| Compound | Symmetry | System | Method | Remark | Result |
|---|---|---|---|---|---|
| Hf(NEtMe)4 adsorbed on α-cristobalite SiO2(101) with 2.4 OSiMe3 and 2.4 OH per nm² | - | coverage 0.61 per nm², intact | ωB97M-V//r²SCAN+rVV10 | not checked against measurements; one of several forms of this termination | binding energy to the surface (negative if bound) -0.86 eV |
| amorphous InGaZnO4 with a low mass density of 5.53 g cm⁻³ | - | O atom (bonded to 1 In and 2 Ga; 2.81 Å from the defect) at interstitial H (charge -1; as a hydroxyl; nearest metals Ga at 2.2 Å, Zn at 2.4 Å, In at 2.7 Å, Ga at 2.8 Å and Zn at 2.9 Å) | HSE06 on r²SCAN geometries | such values missed their lab check; a learned potential made the glass; metals trap two of the electrons, and in HSE06 such forms are almost never as stable as charge +1; includes a lasting rearrangement of the glass | C_Q(¹⁷O) 5.76 MHz |
| monoclinic HfO2 | P21/c | Au_Hf center, net spin 1 μB at charge 0 and 0 μB at charge -1 | HSE06 | one charge is never the lowest (negative U); the host also self-traps holes; such energies were too low in their lab check | vertical optical transition energy for hole ionization at q = 0 2.60 eV |
| chain-C6 adsorbed on Ru(10-15) | - | chain-C6: a chain of bare carbon atoms | rev-vdW-DF2 | - | q_ads (Bader) -1.85 e; ΔΦ upon adsorption (1 adsorbate per 1.35 nm²) 0.11 eV; ω_max of the adsorbate (harmonic) 1459 cm^-1 |